{"compound": "TaNi6In", "space_group": "P4/mmm", "method": "r2SCAN meta-GGA", "closest Ni–Ni contact distance [angstrom]": 2.54, "Ta–Ni nearest-neighbor distance [angstrom]": 2.54, "Ni–In nearest-neighbor distance [angstrom]": 2.59}
{"compound": "LaNiRhGaP", "space_group": "P4/nmm", "method": "r2SCAN meta-GGA", "Ni–P nearest-neighbor distance [angstrom]": 2.22, "Rh–P nearest-neighbor distance [angstrom]": 2.46, "Ni–Ga nearest-neighbor distance [angstrom]": 2.49, "La–Ni nearest-neighbor distance [angstrom]": 3.08}